How well do first-principles methods describe BaCdBi2 (I4/mmm)?

### Density
| source | value | notes |
|---|---|---|
| r2SCAN+rVV10 | 8.29 g/cm³ | calculated |
| r2SCAN | 8.07 g/cm³ | calculated |
| measured | 8.27 g/cm³ | SrZnBi2 type, single crystal, X-ray density, X-ray diffraction |